Formula & Symmetry & Theory & Remark & net magnetic moment μ [Bohr magnetons per atom] \\
\hline
Pb(IO3)2 & P-3 & r²SCAN+rVV10 & - & 0.00 \\
delta-AlO(OH) & Pmn2$_{1}$, no. 31 & r2SCAN & - & 0.00 \\
Ni2RuZnGa2 & Amm2 & r2SCAN & - & 0.00 \\
Nb$_{7}$B$_{4}$C$_{4}$ & Immm, no. 71 & r2SCAN & - & 0.00 \\
NbIrPt & Imm2 & r2SCAN & - & 0.00 \\
GdBeB & P$\bar{6}$m2, no. 187 & r2SCAN & - & 2.45 \\
Pb$_{3}$Cu$_{2}$Si$_{2}$S$_{8}$ & C2, no. 5 & r²SCAN+rVV10 & - & 0.00 \\
NaHf$_{2}$RuAu$_{2}$ & P4/mmm, no. 123 & r2SCAN & - & 0.00 \\
Zr$_{9}$Ni$_{11}$ & I4/m, no. 87 & r2SCAN & - & 0.00 \\
Pt$_{9}$Au$_{3}$Cd$_{4}$ & Pm, no. 6 & PBE & - & 0.00 \\
K$_{4}$O(SO$_{4}$) & C2, no. 5 & r2SCAN & - & 0.00 \\
NiPtSn2 & Pnnm & r2SCAN & - & 0.00 \\
SrCu$_{4}$As$_{2}$ & R$\bar{3}$m, no. 166 & PBE & - & 0.00 \\
NbPtAu & I4mm, no. 107 & r2SCAN & - & 0.00 \\
HoOF & R$\bar{3}$m, no. 166 & r2SCAN & 4f moments left out & 0.00 \\
Mg$_{2}$IrH$_{7}$ & Fm$\bar{3}$m, no. 225 & r2SCAN & - & 0.00 \\
VTcO6 & C2 & r²SCAN+rVV10 & - & 0.00 \\
ZrGeTe & P4/nmm, no. 129 & r2SCAN & - & 0.00 \\
NaTi$_{3}$P$_{4}$ & R$\bar{3}$m, no. 166 & r2SCAN & - & 0.00 \\
Tl2CuRhCl6 & R3 & r2SCAN & - & 0.00 \\
Mg2Ni5CuB & I4mm & r2SCAN & - & 0.00 \\
Ni$_{2}$RhZn$_{2}$ & C2/m, no. 12 & r2SCAN & - & 0.00 \\
CsLaCdS$_{3}$ & Cmcm, no. 63 & r²SCAN+rVV10 & - & 0.00 \\
LaGaBr$_{6}$ & P2, no. 3 & HSE06 & - & 0.00 \\
pašavaite (Pd$_{3}$Pb$_{2}$Te$_{2}$) & - & r2SCAN & - & 0.00 \\
PbTi$_{2}$SnO$_{6}$ & P4mm, no. 99 & r²SCAN+rVV10 & - & 0.00 \\
CsCl-type ThTe & - & PBE & - & 0.00 \\
MnBrF & Pmmn, no. 59 & r²SCAN+rVV10 & - & 0.00 \\
Li$_{2}$Mg$_{3}$F$_{8}$ & C2/m, no. 12 & r2SCAN & - & 0.00 \\
Ba2Pd2As & Immm & r2SCAN & - & 0.00 \\
ZnHTe & P3m1, no. 156 & r2SCAN & - & 0.00 \\
SnSi$_{2}$O$_{6}$ & C2, no. 5 & r2SCAN & - & 0.00 \\